Calculated properties

Within r2SCAN0, tetragonal Ba11Sr4CaO16 (space group I4/mmm, no. 139) is found to have a magnetic moment of 0.00 μB/atom. Within r2SCAN meta-GGA, V_N⁰ in orthorhombic Zr4GaN2 (space group Cmcm, no. 63) (at the N-rich extreme) is found to have a formation energy of 4.32 eV. Within r2SCAN+rVV10, LaRuAl4Ge2 (space group P4/mmm) is found to have a calculated band gap of 0.00 eV. Within r2SCAN meta-GGA, olivine-type Mg2SiS4 (space group Pnma) is found to have a density of 2.43 g/cm³, an energy above competing phases of -44 meV/atom and a cohesive energy of 4.17 eV/atom. Within r2SCAN+D4, monoclinic GeSeS (space group P21/c, no. 14) is found to have a bulk modulus of 16 GPa. The (20-23) face of hcp Tm (space group P63/mmc, no. 194) was studied in r2SCAN meta-GGA, where its surface energy equals 1.17 J/m2. tetragonal HeSr3Al2O6 (space group I4/mmm, no. 139) was studied in r2SCAN meta-GGA, where its volume equals 12.0 Å³/atom. trigonal Ba5Ta4O15 (space group P-3m1, no. 164) was studied in HSE06 hybrid DFT, where its bulk modulus in HSE06 equals 125 GPa, its shear modulus in HSE06 equals 64 GPa and its Young's modulus in HSE06 equals 164 GPa.